Simulation summary

bixbyite indium(III) oxide, F interstitial defect, total magnetization (μB): 1 for q = 0, 0 for q = -1 | r2SCAN (remark: one vibration describes it poorly; the host also self-traps holes; from an extrapolated curve; such barriers missed their lab check, and real ones can be far lower) | classical hole capture barrier at charge -1 from the configuration coordinate diagram 0.11 eV | E_b (Marcus), hole capture, q = -1 0.16 eV
a-Ga-Zn-O (cation ratio Ga:Zn = 1:1), Ga atom (neighbours O at 1.82, 1.84, 1.90 and 1.95 Å; nearest metal Ga at 3.06 Å; 2.1 Å from the defect) at an O vacancy (charge +2; the missing O was bonded to 2 Ga and 1 Zn; nearest metals Zn at 2.1 Å, Ga at 2.1 Å, Ga at 2.5 Å, Ga at 3.1 Å and Ga at 3.7 Å) | r2SCAN (remark: such values missed their lab check; a learned potential made the glass; includes a lasting rearrangement of the glass) | quadrupole interaction constant C_Q of the ⁷¹Ga nucleus 25.2 MHz | electric field gradient asymmetry parameter 0.57
Sn-doped 2H-WSe2 (P63/mmc) with 4.17% of W sites substituted (6.7×10²⁰ cm⁻³), layered bulk, periodic neutral impurities, cell held at the host r2SCAN+rVV10 lattice, point group -6m2 at the dopant, SOC neglected | r2SCAN on r2SCAN+rVV10 geometries (remark: not checked against measurements; another form is close in energy, and other methods may prefer it) | Sn share of the CB edge 2.2 % | CBM exchange splitting ΔE_ex (minority − majority) 0.069 eV
Mn-decorated Σ13(431)/[-111] STGB in bcc-Mo, solute coverage 0.99 atoms/nm² | PBEsol (remark: the same calculation in r2SCAN missed its lab check) | energy change on moving the solute from its most stable bulk Mo site to the most stable segregation site (negative if bound) -0.74 eV
Zn-substituted CaTiO3 perovskite (1 Zn replacing Ti, 1 O vacancy, 8-f.u. cell), zero-stress geometry in P1, lowest-energy atomic arrangement found, axes chosen so that a_pc ≤ b_pc ≤ c_pc | LDA (remark: not checked against measurements; the cell is polar, so this may be a frozen ferroelectric's response; includes local shifts around the defects) | P_ionic from formal oxidation states 5.9 μC cm⁻²
amorphous InGaZnO_x (In/Ga/Zn molar ratio 10/1/1), In atom (bonded to 6 O; 3.64 Å from the defect) at interstitial H (charge -1; as a hydroxyl; nearest metals In at 2.5 Å, In at 2.7 Å, In at 2.8 Å, Ga at 2.8 Å and Ga at 2.9 Å) | LAK on r2SCAN geometries (remark: such values missed their lab check, which had only other elements; a learned potential made the glass; it may ionize in a larger cell; metals trap two of the electrons, and in HSE06 such forms are almost never as stable as charge +1) | C_Q(¹¹⁵In) -98 MHz
trigonal divanadium nitride (P-31m), vacancy-mediated Sn diffusion, occupying the V lattice site, associated with a missing V atom | PBEsol on r2SCAN geometries (remark: the same calculation in r2SCAN missed its lab check) | diffusion activation energy at constant vacancy concentration 2.29 eV
clean (-111)-oriented monoclinic ZrO2 surface, C atom (bonded to 2 F and C, and to O of the surface) of intact adsorbed hexafluorobutadiene, coverage = 0.75/nm2 | r2SCAN ΔSCF on r2SCAN+rVV10 geometries (remark: not checked against measurements; at best metastable, as a reacted form is lower) | C 1s XPS chemical shift referenced to the C atom bonded to C and 2 F in the free C4F6 molecule -0.23 eV | initial-state C 1s binding energy shift with respect to C bound to 2 F and another C in gaseous C4F6 0.70 eV | final-state contribution to the C 1s core-level shift relative to C bonded to 2 F and C in gas-phase C4F6 -0.93 eV
diffusion of the pair of substitutional P and a vacancy on Al sites in bulk L12 Al3Sc | PBEsol (remark: not checked against measurements) | E_m 1.14 eV
Ru(0001), with a quarter layer of O in hcp hollows (2×2), band of the C-H stretch of CH3 bonded to C (the lower in wavenumber of 2 such; one mode per cell) at the reacting site after the step ZnEt2 → ZnEt* + Et*, cell area 1.0 nm² | PBEsol (remark: the product may have lower forms) | average interatomic distance in the bonds that stretch 1.154 Å
luzonite Ga3AlAs4 (P-43m), Sb on Ga's site, an ordered alloy | G0W0@r2SCAN + r2SCAN relaxation energies (remark: not converged with the cell's size; not checked against measurements) | charge-state transition level (2+/+) referenced to the VBM 0.85 eV | charge-state transition level (+/0) referenced to the VBM 1.25 eV
low quartz (silicon dioxide), defect pair of Sn replacing Si and Sn replacing Si, charge -1, spin 1/2, about C1 symmetry, nucleus: Sn with 4 O at 1.94 to 2.03 Å, part of the defect, 2.03 Å from the atom with the most spin | HSE06 (remark: a lower, rearranged state exists; the isotropic part lacks core polarization) | a_iso(¹¹⁹Sn) -4786 MHz | A_dip(¹¹⁹Sn) (A∥ = A_iso + 2A_dip) -113 MHz
the reaction Si2Cl6* → 2 SiCl3* on Co/Si-terminated CoSi(100) precovered with 0.6 iPr-dad per nm², 1.56 nm² cell, iPr-dad: 1,4-diisopropyl-1,4-diazabutadiene | harmonic transition-state theory on r2SCAN+rVV10//rev-vdW-DF2 (remark: the same calculation in rev-vdW-DF2 missed its lab check on clean surfaces' barriers; an adsorbed state may be short-lived; the saddle is mainly another motion than the bond's breaking; the slab's lower magnetic state isn't used; may be too fast, as any rise to the separated fragments isn't counted; further bonds break past the saddle) | lg(k_fwd/s⁻¹) at 200 °C 10.4 | lg(k_fwd/s⁻¹) at 300 °C 10.9 | lg(k_fwd/s⁻¹) at 400 °C 11.3
Mg replacing Ga near the interface between an Al2O3 overlayer and GaN(0001), interface 1 (Al2O3 on Ga-polar GaN(0001)), 3.5 Å into the GaN | HISS (remark: one site in one model; a metastable level in HSE06; the same calculation in HSE06 missed its lab check) | defect transition level (0/-1) above E_V of GaN 0.66 eV
clean InAs(110) surface, reaction Sb (adatom) + As (top layer) → Sb (top layer) + As (adatom) (an adatom's exchange into the top layer), 1.57 nm² surface cell | transition-state theory on rev-vdW-DF2//r2SCAN+rVV10 (remark: not checked against measurements) | lg(k/s⁻¹) at 400 °C 7.4 | lg(k/s⁻¹) at 550 °C 8.3 | lg(k/s⁻¹) at 700 °C 9.0
O diffusion along the coincidence interface of Rh(111) with TiN(001), coincidence-site match of 16:11 surface cells, θ = 4.3°, TiN strain 2.4%, -0.8% | r2SCAN (remark: this method missed its lab check; an idealized interface) | substitutional O energy relative to the most stable O site there 0.00 eV | energy of the O interstitial relative to the lowest-energy O configuration there 0.15 eV
Ti2CN (I41/amd), Sc migration by the vacancy mechanism, an ordered alloy, on Ti's site, paired with a vacancy of Ti | optB86b-vdW on r2SCAN geometries (remark: the same calculation in r2SCAN missed its lab check) | diffusion activation energy at constant vacancy concentration 4.50 eV
*Al(CH3)3 decomposition to *Al(CH3)2 + *CH3 over the Al-terminated (110) facet of Al3Ta already covered by 15.1 F adatoms per nm², surface cell area 1.4 nm² | optB88-vdW//rev-vdW-DF2 (remark: the same calculation in rev-vdW-DF2 missed its lab check on clean surfaces' barriers; the surface itself rearranges; the layer rearranges into a lower form than its reference; the layer has a lower arrangement that the search missed; counts from the reactant's rearranged layer; the top may be too high, as its layer is in a higher form than the reactant's; the search may have missed a lower arrangement of the layer; may include a further rebuilding of the surface; the path may rise further; only an estimate, as no saddle converged) | forward activation barrier from the adsorbed reactant 0.84 eV
tetragonal MgZnSe2 (P-4m2), Zr replacing Zn, alloy with an ordered atomic arrangement | HSE06 | no-phonon line energy for hole trapping by the defect in charge state +1 1.55 eV | E_rel (h⁺ capture at q = +1) 0.39 eV | mean phonon energy E_ph for capture of a hole by the +1 charge state 29 meV | lower limit on the Huang–Rhys factor for hole capture by a center of charge +1 13.4 | classical activation energy for non-radiative capture of a hole by the defect with charge +1 0.87 eV | emission maximum assuming radiative hole capture by a center of charge +1 1.16 eV
thermal ALD of NiSi on Ni/Si-terminated NiSi(010) (axes b < a < c) from NiCp2, then SiH3CH3, doses: 10 Pa for 2 s then 100 Pa for 10 s, with 5 s purges | a mean-field microkinetic model on RPBE//rev-vdW-DF2 (worse than guessing on published processes) (remark: this model missed its lab check; may include a sideways shift of the top layer, which this method favours; growth from the precursor alone may be false; the model has no sink for the precursor's carbon, so any that stays limits growth; no growth of NiSi; that may be false, as this functional puts deposition too far uphill) | net Ni loading per cycle at T = 400 °C 0.022 atoms/nm² | net Si loading per cycle at T = 400 °C 0.045 atoms/nm²
molybdenite (molybdenum disulphide) (P6_3/mmc), N replacing S, 2H polytype, at the measured lattice, charge -1, C3v symmetry, atom: the defect's N, with 3 Mo as neighbours | r2SCAN | Einstein frequency along the stiffest axis (all other atoms fixed) 556 cm-1 | single-atom vibrational frequency along the axis of intermediate stiffness with all other atoms frozen 537 cm-1 | lowest vibrational wavenumber from the single-atom partial Hessian (all other atoms frozen) 532 cm-1
bare, unpassivated amorphous InGaZnO4, C atom (bonded to 3 H and N; one of 8 alike) of intact adsorbed Ti(NMe2)4, coverage = 0.86/nm2 | r2SCAN ΔSCF on r2SCAN+rVV10 geometries (remark: not checked against measurements; one small patch, and a learned potential made the glass; at best metastable, as a reacted form is lower) | shift of the C 1s binding energy relative to C bonded to 3 H and N in gaseous Ti(NMe2)4, mean over 8 alike atoms 0.34 eV | initial-state part of the C 1s shift (relative to C bonded to 3 H and N in gaseous Ti(NMe2)4, a mean over 8 such atoms) 1.42 eV | final-state (screening) part of the C 1s shift (relative to C bonded to 3 H and N in gaseous Ti(NMe2)4, a mean over 8 such atoms) -1.08 eV
Aurivillius-phase SBT (Cmc2_1), Co interstitial defect | r2SCAN | net atomic charge of Co from Bader analysis, defect charge state +5 1.68 e | net atomic charge of Co from Bader analysis, defect charge state +4 1.60 e | net atomic charge of Co from Bader analysis, defect charge state +3 1.43 e | net atomic charge of Co from Bader analysis, defect charge state +1 0.97 e | net atomic charge of Co from Bader analysis, defect charge state -1 0.23 e
pre-reaction complex of the gas-phase abstraction Sc(N(CH3)2)3 + NH2 → Sc(CH3NCH2)(N(CH3)2)2 + NH3, S = 1/2 | PW6B95-D3(BJ)//ωB97X-D3(BJ) (remark: not checked against measurements) | ΔH(298 K) relative to separated reactants -195.6 kJ mol⁻¹
Si(CH3)2(OC(CH3)(CHC(CH3)(O))) on Pt(111) | r2SCAN+rVV10//rev-vdW-DF2 (remark: the same calculation in rev-vdW-DF2 missed its lab check) | E_f (vs. CH4(g), H2O(g), SiH4(g), H2(g)) 2.72 eV
cubic cobalt (Fm-3m), indium impurity atom on the (111) facet, In_ad bound to the close-packed B-step with a triangular microfacet, one adatom per 7.3 Å step length, non-reconstructed (332) vicinal slab, 11.3 Å terraces | r2SCAN+rVV10 on rescaled PBEsol geometries | local magnetic moment on In 0.1 Bohr magnetons
a-In-Ga-O (cation ratio In:Ga = 1:5), Ga atom (bonded to 4 O; 3.68 Å from the defect) at an O vacancy holding one H (charge -1; as H on metal; the missing O was bonded to 1 In and 2 Ga; nearest metals Ga at 1.6 Å, Ga at 2.0 Å, In at 2.2 Å, Ga at 3.3 Å and Ga at 3.3 Å) | LAK on r2SCAN geometries (remark: such values missed their lab check; a learned potential made the glass; metals trap two of the electrons, and in HSE06 such forms are almost never as stable as charge +1) | quadrupole interaction constant C_Q of the ⁷¹Ga nucleus 21.9 MHz
Si(100)-(2×1):H,OH (one of each per dimer, OH at the same end of every dimer in a row), band of the symmetric Si-O stretch of O bonded to two Si (mixed with the symmetric Si-C stretch of CH3 bonded to Si; one mode per cell) at the reacting site after the step O-H* + SiMe3(NMe2) → O-SiMe3* + HNMe2, cell area 1.2 nm² | PBEsol (remark: not checked against measurements; the product may have lower forms) | infrared band strength per cell for out-of-plane polarisation 0.3 km/mol
cubic tungsten mononitride (Pm-3m), one Ar atom captured by the W monovacancy | PBEsol on rescaled r2SCAN geometries (remark: not checked against measurements; the lowest interstitial has a host atom off its site, which may take a high barrier to reach; in the undisturbed crystal it would dissolve less, bind to vacancies much more strongly and perhaps move faster; the small cell strains the interstitial, raising its energy) | base-10 logarithm of the number of vacancies per host atom needed to bind half of the argon atoms at 100 °C -77.2 | base-10 logarithm of the number of vacancies per host atom needed to bind half of the argon atoms at 400 °C -42.8 | base-10 logarithm of the number of vacancies per host atom needed to bind half of the argon atoms at 800 °C -26.9
amorphous InGaZnO_x (In/Ga/Zn molar ratio 1/4/1), O atom (bonded to 1 In and 2 Ga; 3.03 Å from the defect) at an O vacancy (charge 0; the missing O was bonded to 1 In, 2 Ga and 1 Zn; nearest metals Ga at 1.5 Å, Zn at 1.8 Å, In at 2.3 Å, Ga at 2.8 Å and Zn at 3.1 Å) | r2SCAN (remark: such values missed their lab check; a learned potential made the glass) | ¹⁷O quadrupolar coupling constant C_Q 4.18 MHz | electric field gradient asymmetry parameter 0.80
HZO (Pc), defect pair of Sc replacing Hf and F replacing O, polar orthorhombic polymorph, (001) planes occupied alternately by hafnium and zirconium, net charge +1, electron spin 1/2, at the oxygen position averaging 2.11 Å from 2 Hf and 1 Zr, symmetry close to C1 | r2SCAN on HSE06 geometries (remark: a lower, rearranged state exists) | sum of F atomic spin populations 0.00 electrons | sum of Hf atomic spin populations -0.01 electrons | sum of O atomic spin populations 1.05 electrons | sum of Sc atomic spin populations -0.01 electrons | sum of Zr atomic spin populations -0.03 electrons
zinc-blende ZnSe (F-43m), In replacing Zn, defects of charge +1 at 1×10²⁰ cm⁻³, 300 K, single-mode relaxation time approximation, no scattering by free electrons or holes | PBEsol (partly with r2SCAN force constants) + T-matrix and Boltzmann transport (remark: the same calculation in r2SCAN missed its lab check on dopants that give free carriers; the defect's scattering is probably a little low) | frequency at which the cumulative κ_L reaches 50% of its total 1.2 THz | phonon mean free path at 50% cumulative thermal conductivity 180 nm